Simulation summary

- SrGeF in R-3m, +6.75% shear strain between [1-100] and [11-20]: DFT-PBEsol reciprocal of the direction-averaged inverse hole effective mass 0.804 mₑ, E(ε) − E(0) 10.18 meV/atom, shear stress 2.380 GPa
- InIrF6 in R-3: DFT-PBEsol (remark: doubtful) reciprocal of the direction-averaged inverse hole effective mass 7.459 mₑ
- tetragonal Al3Rh3Co2 in P4/mmm, #123: PET-OMat-S (machine-learned potential) Voigt–Reuss–Hill shear modulus 97.00 GPa, E_Hill 246.9 GPa, Poisson's ratio (Voigt–Reuss–Hill average) 0.273, polycrystalline P-wave velocity 6.194 km/s, polycrystalline shear wave velocity 3.462 km/s, elastic Debye temperature θ_D 487.7 K
- KCu4S3 in P4/mmm, -1% biaxial strain in the (001) plane: DFT (LDA) density of states within about 0.2 eV of the Fermi energy 0.460 states/eV per atom
- rhombohedral In4CsI5 in R-3m, #166: LAK reciprocal of the direction-averaged inverse hole effective mass 0.605 mₑ
- orthorhombic PbSnFe in Ima2, #46, spins alternating (001) planes: r2SCAN+rVV10 magnetic moment 0.00 μ_B/atom
- cubic CuPd2Ge in Fm-3m, #225, on the lattice of Pd2CuSn: DFT (r2SCAN) density of states within about 0.2 eV of the Fermi energy 0.506 states/eV per atom, average Fermi velocity 6.752 10⁵ m/s
- WCl6 in R-3, +6.75% shear strain between [1-100] and [11-20]: DFT (LDA) calculated band gap 1.60 eV
- cubic BaKP in F-43m, #216: DFT-PBEsol Voigt–Reuss–Hill shear modulus 12.36 GPa, E_Hill 32.07 GPa, second-order elastic constant C11 50.09 GPa, second-order elastic constant C12 14.48 GPa, second-order elastic constant C44 9.65 GPa
- rhombohedral Bi4S3Te3 in R3m, #160: MACE-MPA-0+D3(BJ) (machine-learned potential) V/N 29.6 Å³/atom
- zircon-type HfSiO4, +1% biaxial strain in the (001) plane, other dimensions held: hybrid DFT (HSE06) calculated minimum direct band gap 7.509 eV, E(ε) − E(0) 3.011 meV/atom, average in-plane normal stress (+ tensile, − compressive) 4.890 GPa
- trigonal Al3Ni2Ru in P-3m1, #164: HISS density of states within about 0.2 eV of the Fermi energy 0.325 states/eV per atom
- CdBi2O6 in P-31m, at 7.5 GPa: DFT (r2SCAN) calculated minimum direct band gap 0.628 eV
- 1T-NbSe2 in P-3m1, +4.5% shear strain between [0001] and [11-20]: r2SCAN+D3(BJ) calculated band gap 0.00 eV; vs experiment: unstrained NbSe2 (trigonal prismatic polymorph): band gap = 0 eV (a metal, no gap)
- BaCoRhP2 in I-4m2: PET-OMat-S (machine-learned potential) V/N 19.2 Å³/atom
- Co2Rh3Pt2 in C2/m: AM05 magnetic moment 0.74 μ_B/atom
- Pb6S5Se in C2/m, +1.6% uniaxial strain along [100], other dimensions held: hybrid DFT (HSE06) calculated minimum direct band gap 0.926 eV, E(ε) − E(0) 1.943 meV/atom, uniaxial stress σ (positive in tension) 1.483 GPa
- tetragonal Pd7Mo in I4/mmm, #139, -0.75% biaxial strain in the (100) plane: MEAM (force field) V/N 14.7 Å³/atom
- orthorhombic Au4Pd in Immm, #71: DFT-PBEsol (remark: without LO-TO splitting) top zone-centre optical mode 171 cm-1
- purple plague (Al2Au), +1% biaxial strain in the (111) plane: hybrid DFT (HSE06) calculated band gap 0.00 eV; vs experiment: unstrained Al2Au (Fm-3m): band gap = 0 eV (a metal, no gap)
- monoclinic C2H12F6N2Si in C2/c, #15, at 3 GPa: HSE06+D3(BJ) (remark: doubtful: this method may have relaxed the cell to another structure than the given one) calculated band gap 9.37 eV
- tetragonal CuFeAg2Sb2O8 in P-4, #81: OFR2 density of states within about 0.4 eV of the Fermi energy 0.216 states/eV per atom, spin polarization P close to the Fermi level -39.97 %, maximum local spin moment 3.566 μB
- FeNi2Te4 in C2/m, +1% biaxial strain in the (100) plane: AM05 magnetic moment 0.11 μ_B/atom
- ScI3 in P63/m, started as P63: HSE06+D3 calculated minimum direct band gap 2.747 eV, total energy with respect to the P63/m structure 0.00 meV/atom